Computed values

Task: estimate the r2SCAN+rVV10 result for the (101) surface plane of CaLaCo4Ge4 (P4/mmm) (11.1 Å film).
Answer: work function φ 4.46 eV

Task: estimate the r2SCAN meta-GGA result for a (101)-oriented film of Ta4FeRh (about 8 Å thick).
Answer: work function φ 4.36 eV

Q: What does DFT (PBEsol) give for a (001)-oriented film of CaGaAl2 (about 11 Å thick (on the ordered crystal's own axes), with Sn for the outermost Al)?
A: The work function φ is 4.13 eV.

Task: estimate the HSE06 hybrid DFT result for the (100) surface plane of Nb6VPt (I4/mmm) (4.6 Å film).
Answer: work function φ 4.34 eV

Task: estimate the BLYP result for the (001) surface plane of LaIrO4 (P2_1/c) (7.4 Å film).
Answer: work function φ 3.95 eV

Q: What does DFT (PBEsol) give for a nanosheet of LuHCl?
A: The work function φ is 3.31 eV.

Task: estimate the DFT (PBEsol) result for the (100) surface of TiW2Mn (P4/nmm) (6.5 Å film) (remark: doubtful).
Answer: work function φ 4.75 eV

Task: estimate the HISS+SOC result for a (10-10)-oriented film of Ta2NbP3 (about 10 Å thick ({11-20} on the underlying hexagonal axes), with W for the outermost Ta).
Answer: work function φ 4.45 eV